Simulation summary

Q: What does r²SCAN+U give for the gillespite-type CrCaSi₄O₁₀ (001) surface (terminated by half a plane of Ca, with CrO₄ beneath)?
A: The local magnetic moment of the topmost Cr atoms is 2.98 Bohr magnetons.

Q: What does r²SCAN+U give for the alpha-V₂CoO₆ (20-1) surface (O-terminated, with V beneath)?
A: The local magnetic moment of the topmost Co atoms is 2.52 Bohr magnetons.

Task: estimate the DFT-r2SCAN result for the Heusler SnMnRh₂ (100) surface (terminated by half a plane of MnSn, with 2 Rh beneath).
Answer: local magnetic moment of the topmost Mn atoms 4.21 Bohr magnetons and local magnetic moment of the topmost Rh atoms 0.29 Bohr magnetons

Task: estimate the DFT-r2SCAN result for the GdB₃O₆ (010) surface (space group C2/c) (terminated by 2 B, with 2 O beneath).
Answer: local magnetic moment of the topmost Gd atoms 6.88 Bohr magnetons

Q: What does r²SCAN+U give for the TiFe₂O₅ (110) surface (space group Cmcm) (terminated by 2 O, with O beneath)?
A: The local magnetic moment of the topmost Fe atoms is 3.82 Bohr magnetons.

Q: What does DFT-r2SCAN give for the Co₂Y₃ (010) surface (space group Pnnm) (Y-terminated, with Co, Y, Y and Co beneath)?
A: The local magnetic moment of the topmost Co atoms is 1.19 Bohr magnetons.

Task: estimate the DFT-r2SCAN result for the Ga₆Fe₆Hf (011) surface (space group Immm) (terminated by half a plane of Fe, with 2 Ga beneath).
Answer: local magnetic moment of the topmost Fe atoms 2.92 Bohr magnetons

Q: What does r²SCAN+rVV10 give for the (010) surface of Ba2MnScS5 (space group Cmc21) (ending in S over S and Mn)?
A: The local magnetic moment of the topmost Mn atoms is 3.12 Bohr magnetons.

Q: What does DFT-r2SCAN give for the RuMgO₄ (001) surface (space group P2/c) (terminated by half a plane of O, with half a plane of O, O, MgRu, O, O, O and O beneath)?
A: The local magnetic moment of the topmost Ru atoms is 0.60 Bohr magnetons.

Task: estimate the r²SCAN+U result for the FeO (111) surface (space group C2/m) (FeO-terminated, with FeO beneath).
Answer: local magnetic moment of the topmost Fe atoms 3.36 Bohr magnetons

Q: What does r²SCAN+U give for the Mn₃SiO₄F₂ (100) surface (space group Pnma) (terminated by 2 F, with MnO beneath)?
A: The local magnetic moment of the topmost Mn atoms is 4.08 Bohr magnetons.

Task: estimate the DFT-r2SCAN result for the (001) surface of Sr2CuFeO3S (space group P4/nmm) (ending in half a plane of Cu over S).
Answer: local magnetic moment of the topmost Fe atoms 3.61 Bohr magnetons

Task: estimate the r²SCAN+U result for the (211) surface of Er2Mn2O7 (space group Fd-3m) (ending in half a plane of ErMn over 2 O) (remark: 4f moments left out).
Answer: local magnetic moment of the topmost Mn atoms 3.12 Bohr magnetons

Q: What does DFT-r2SCAN give for the (100) surface of LaMnSi2 (space group Cmcm) (ending in LaMnSi2 over LaMnSi2)?
A: The local magnetic moment of the topmost Mn atoms is 3.66 Bohr magnetons.

Task: estimate the r²SCAN+U result for the CrCaP₂O₇ (101) surface (space group P-1) (terminated by half a plane of O, with Cr beneath).
Answer: local magnetic moment of the topmost Cr atoms 3.13 Bohr magnetons

Task: estimate the DFT-r2SCAN result for the (111) surface of Cu2Ti3O8 (space group C2/m) (ending in O over CuTiO2).
Answer: local magnetic moment of the topmost Cu atoms 0.64 Bohr magnetons

Task: estimate the DFT-r2SCAN result for the (011) surface of Fe3Ni2 (space group Immm) (ending in half a plane of Fe over Fe and Ni).
Answer: local magnetic moment of the topmost Fe atoms 3.14 Bohr magnetons and local magnetic moment of the topmost Ni atoms 0.84 Bohr magnetons

Task: estimate the DFT-r2SCAN result for the Ga₂CoSe₄ (001) surface (space group I-4) (terminated by half a plane of Ga, with 2 Se beneath).
Answer: local magnetic moment of the topmost Co atoms 2.21 Bohr magnetons

Task: estimate the r²SCAN+rVV10 result for the C₈H₉CoNO₆ (010) surface (space group P-1) (N-terminated, with H beneath).
Answer: local magnetic moment of the topmost Co atoms 2.51 Bohr magnetons

Q: What does DFT-r2SCAN give for the D019 PtCo₃ (10-10) surface (space group P6₃/mmc) (Pt-terminated, with Co beneath)?
A: The local magnetic moment of the topmost Pt atoms is 0.38 Bohr magnetons and the local magnetic moment of the topmost Co atoms is 2.12 Bohr magnetons.

Q: What does DFT-r2SCAN give for the V₂TaO₆ (100) surface (space group P4₂/mnm) (terminated by 3 O, with TaV₂ beneath)?
A: The local magnetic moment of the topmost V atoms is 0.86 Bohr magnetons.

Q: What does DFT-r2SCAN give for the Ta₂Mn₃S₈ (100) surface (space group Pbam) (S-terminated, with Mn, S, S, Ta and S beneath)?
A: The local magnetic moment of the topmost Mn atoms is 3.26 Bohr magnetons.

Task: estimate the r²SCAN+U result for the (01-12) surface of Fe2(SO4)3 (space group R-3) (ending in half a plane of O over O).
Answer: local magnetic moment of the topmost Fe atoms 3.92 Bohr magnetons

Task: estimate the r²SCAN+U result for the CoSr₂SbO₆ (001) surface (space group C2/m) (terminated by half a plane of Co, with O beneath).
Answer: local magnetic moment of the topmost Co atoms 2.64 Bohr magnetons

Q: What does DFT-r2SCAN give for the FeZrSi (100) surface (space group Pnma) (Zr-terminated, with Fe beneath)?
A: The local magnetic moment of the topmost Fe atoms is 1.61 Bohr magnetons.

Task: estimate the DFT-r2SCAN result for the Mn₂WB₄ (112) surface (space group Immm) (B-terminated, with MnB beneath).
Answer: local magnetic moment of the topmost Mn atoms 2.89 Bohr magnetons

Q: What does DFT-r2SCAN give for the CoRh₂Sb (001) surface (space group I4/mmm) (terminated by half a plane of CoSb, with 2 Rh beneath)?
A: The local magnetic moment of the topmost Co atoms is 2.16 Bohr magnetons.

Q: What does DFT-r2SCAN give for the RuYCaSrO₆ (010) surface (space group Pc) (O-terminated, with O and Sr beneath)?
A: The local magnetic moment of the topmost Ru atoms is 1.37 Bohr magnetons.

Task: estimate the r²SCAN+U+rVV10 result for the C₆H₁₂CaMnO₁₂ (11-1) surface (space group C2/c) (terminated by H (out of CaCH₂O), with O, HO (out of H₂O), H (out of H₂O), CaCHO (out of CaCH₂O) and HO beneath).
Answer: local magnetic moment of the topmost Mn atoms 4.20 Bohr magnetons

Q: What does r²SCAN+U+rVV10 give for the TiOBr (001) surface (space group Pmmn) (Br-terminated, with Ti beneath)?
A: The local magnetic moment of the topmost Ti atoms is 0.68 Bohr magnetons.

Q: What does DFT-r2SCAN give for the Cr₂DySi₂ (101) surface (space group I4/mmm) (terminated by half a plane of Dy, with Cr beneath) (remark: 4f moments left out)?
A: The local magnetic moment of the topmost Cr atoms is 3.32 Bohr magnetons.

Task: estimate the DFT-r2SCAN result for the (110) surface of MoSi2-type FeAl2 (space group I4/mmm) (ending in FeAl2 over FeAl2).
Answer: local magnetic moment of the topmost Fe atoms 2.22 Bohr magnetons